Calculated properties

Calcium substituting for strontium in MgPdSrZn (R3m, No. 160) (1-in-13 replacement) was studied in rev-vdW-DF2 (remark: doubtful: it includes the strain energy of another functional's geometry), where its ΔE_sub equals 0.06 eV.

Within HSE06, Cd8GaP15 (P1, No. 1) is found to have a calculated widest gap in the density of states around E_F of 0.907 eV and a calculated energy separation between the highest filled and lowest empty states of 0.907 eV.

Within PBEsol, the neutral calcium self-interstitial in Ca2PtSr (Pnma, No. 62) (32 atoms per supercell, pure elements as reference) (remark: doubtful) is found to have a formation enthalpy of 2.20 eV.

A neutral Sb vacancy in SrSbO2Cl (Cmcm) (30-atom cell) was studied in r2SCAN, where its M_tot per cell equals 1 μB and its largest local spin magnetic moment μ_spin equals 0.127 μB.

Within PBEsol, the (110) surface of Ti2Pd3 (Cmcm) (4.4 Å film) is found to have an E_surf of 1.94 J/m^2.

Within HSE06, aluminum substituting for tin (next to 11 Ag and 1 Sn) in Ag8Sn3 (C2/m, No. 12) (1-in-9 replacement) is found to have a D(E) averaged from about 0.4 eV below to about 0.4 eV above E_F of 0.258 states/eV per atom.

Within r2SCAN, a neutral gallium-on-silver antisite defect in AgGa2In (P4/mmm, No. 123) (32 atoms per supercell, pure elements as reference) is found to have a formation enthalpy of 0.09 eV.

The (11-20) facet of BiCsLiTl (R3m, No. 160) (9.8 Å thin film) was studied in optB88-vdW, where its electron affinity χ equals 2.83 eV.

BeCdHg2Te4 (I-42m, No. 121) was studied in PET-MAD-S 1.6 (machine-learned potential), where its heat of formation equals -0.36 eV/atom.

Pt substituting for Ni in Rb2NaNiF6 (Fm-3m) (1 in 4) was studied in PBEsol (remark: doubtful: two programs disagree under PBEsol), where its D(E) averaged from about 0.4 eV below to about 0.4 eV above E_F equals 0.452 states/eV per atom, its degree of spin polarisation around E_F equals -38.67 %, its M_tot per cell equals 7.987 μB and its largest local spin magnetic moment μ_spin equals 1.977 μB.

Within PBEsol, AuCaScTe3 (P21/m, No. 11) is found to have a min. optical phonon freq. at Γ (imag. as negative) of 26.38 1/cm.

Within PBEsol, ScRh2CoC (P4/mmm) is found to have a D(E) averaged from about 0.4 eV below to about 0.4 eV above E_F of 0.403 states/eV per atom.

A neutral cadmium-on-zinc antisite defect in BeCdTe3Zn (P3m1, No. 156) (24 atoms per supercell, pure elements as reference) was studied in PET-OMAD-S (machine-learned potential), where its formation enthalpy equals 0.19 eV.

Within r2SCAN, chlorine substituting for oxygen (next to 2 Bi and 2 In) in BiIn2O5 (C2/c, No. 15) (1-in-20 replacement) is found to have a unit-cell edge length a of 10.88 angstrom, a length of lattice vector b of 5.840 angstrom, a lattice parameter c of 7.944 angstrom, a mean distance between the dopant and its 4 nearest neighbours of 2.683 angstrom and a volumetric strain based on volume per atom of 4.066 %.

The (11-20) facet of BaCuSr2 (R-3m, No. 166) (8.7 Å thin film) was studied in r2SCAN+SOC, where its WF equals 2.44 eV.

CoGeNiZn (F-43m, No. 216) was studied in BEEF-vdW (remark: doubtful: it includes the strain energy of another functional's geometry), where its heat of formation equals -0.14 eV/atom.